ScGa (#65) was studied in r²SCAN, where its electrons per atom (filled shells, Sc 3d) equals 1.9, its band centre from the Fermi level (filled shells, Sc 3d) equals -1.77 eV, its electrons per atom (filled shells, Ga 4s) equals 1.2, its band centre from the Fermi level (filled shells, Ga 4s) equals -6.65 eV, its electrons per atom (filled shells, Ga 4p) equals 2.4 and its band centre from the Fermi level (filled shells, Ga 4p) equals -2.64 eV.

thenardite-type Cd2SiO4 was studied in r²SCAN, where its electrons per atom (filled shells, Cd 4d) equals 9.9, its band centre from the valence band top (filled shells, Cd 4d) equals -6.36 eV, its electrons per atom (filled shells, Si 3p) equals 0.9, its band centre from the valence band top (filled shells, Si 3p) equals -3.85 eV, its electrons per atom (filled shells, O 2p) equals 5.2 and its band centre from the valence band top (filled shells, O 2p) equals -2.50 eV.

Ca2Ni4SnGe3 (#115) was studied in r²SCAN, where its electrons per atom (filled shells, Ni 3d) equals 8.9, its band centre from the Fermi level (filled shells, Ni 3d) equals -1.97 eV, its electrons per atom (filled shells, Sn 5s) equals 1.4, its band centre from the Fermi level (filled shells, Sn 5s) equals -7.94 eV, its electrons per atom (filled shells, Sn 5p) equals 3.0 and its band centre from the Fermi level (filled shells, Sn 5p) equals -3.57 eV.

Within r²SCAN, V5FeIr4 (#123) is found to have an electrons per atom (filled shells, V 3d) of 3.9, a band centre from the Fermi level (filled shells, V 3d) of -2.26 eV, an electrons per atom (filled shells, Fe 3d) of 6.8, a band centre from the Fermi level (filled shells, Fe 3d) of -2.65 eV, an electrons per atom (filled shells, Ir 5d) of 7.9 and a band centre from the Fermi level (filled shells, Ir 5d) of -3.63 eV.

Sr2Ni3IrAs4 (#115) was studied in r²SCAN, where its electrons per atom (filled shells, Ni 3d) equals 8.9, its band centre from the Fermi level (filled shells, Ni 3d) equals -2.13 eV, its electrons per atom (filled shells, Ir 5d) equals 8.2, its band centre from the Fermi level (filled shells, Ir 5d) equals -3.02 eV, its electrons per atom (filled shells, As 4s) equals 1.7 and its band centre from the Fermi level (filled shells, As 4s) equals -11.69 eV.

Within r²SCAN, Zr2AgIn5 (Pbam) is found to have an electrons per atom (filled shells, In 5p) of 2.1 and a band centre from the Fermi level (filled shells, In 5p) of -3.61 eV.

Cs4Ca3PuCl12 (#229) was studied in r2SCAN+U, where its electrons per atom (filled shells, Cl 3p) equals 5.7 and its band centre from the valence band top (filled shells, Cl 3p) equals -5.79 eV.

Within r²SCAN, Ag3IrCl2F6 (#12) is found to have an electrons per atom (filled shells, Ag 4d) of 9.8, a band centre from the Fermi level (filled shells, Ag 4d) of -2.10 eV, an electrons per atom (filled shells, Ir 5d) of 6.3, a band centre from the Fermi level (filled shells, Ir 5d) of -4.23 eV, an electrons per atom (filled shells, Cl 3p) of 5.5 and a band centre from the Fermi level (filled shells, Cl 3p) of -3.09 eV.